Within GGA-PBEsol, LiInSn2O6 (Pmm2) (-1% biaxial strain in the (001) plane) is found to have a lattice parameter along the a axis of 3.418 Å, a length of lattice vector b of 7.845 Å, a lattice parameter c of 5.086 Å, a density of 5.541 g/cm^3, a mean nearest-neighbour (NN) spacing of 1.996 Å and a shortest O nearest-neighbour distance of 1.914 Å. Within HSEsol, CSiO4 (P2_1) is found to have a calculated minimum vertical band gap of 7.956 eV. TaVS5 (I4mm) was studied in SevenNet-l3i5 (machine-learned potential), where its atomic volume equals 32 Å³ per atom. Within MACE-MPA-0 (machine-learned potential), Fe2GeSi (P-6m2) (biaxially strained by +2% in the (0001) plane) is found to have a ΔE vs. the undeformed cell of 11.07 meV per atom and a direction-averaged in-plane stress σip (positive for tension) of 6.116 GPa. Within GGA-PBE, orthorhombic BaF2 (Pnma) (remark: doubtful: it includes the strain energy of another functional's geometry) is found to have an E_form of -3.9 eV atom⁻¹. Experiment gives BaF2 (Fm-3m) a formation enthalpy of -1204 kJ/mol (298 K). Within PET-OMat-S (machine-learned potential), SbB3P4 (R3m) (at 3 GPa) is found to have an atomic volume of 14 Å³ per atom. Ca2ZrTiO6 (P4/mmm) was studied in HSE, where its calculated E_gap equals 3.9 eV. B4N3P (P-6m2) was studied in PBE+D3(BJ), where its Voigt–Reuss–Hill shear modulus equals 59.89 GPa, its polycrystalline Young's modulus (Hill) equals 150.9 GPa, its single-crystal elastic constant C11 equals 615.0 GPa, its single-crystal elastic constant C12 equals 208.1 GPa and its single-crystal elastic constant C13 equals -3.18 GPa.